{"compound": "Y6Co2In", "space_group": "Immm, no. 71", "method": "r²SCAN", "number of 5p electrons per indium atom in filled states": 2.7, "indium 5p band centre (filled states only, Fermi level at zero) [eV]": -1.63}
{"compound": "C6H9Cl3O", "space_group": "P2_1/c, no. 14", "method": "r²SCAN+rVV10", "number of 2p electrons per carbon atom in filled states": 2.8, "centroid of the occupied C 2p PDOS (E_VBM = 0) [eV]": -4.72, "number of 1s electrons per hydrogen atom in filled states": 0.7, "centroid of the occupied H 1s PDOS (E_VBM = 0) [eV]": -4.98, "number of 2p electrons per oxygen atom in filled states": 4.6, "centroid of the occupied O 2p PDOS (E_VBM = 0) [eV]": -3.30}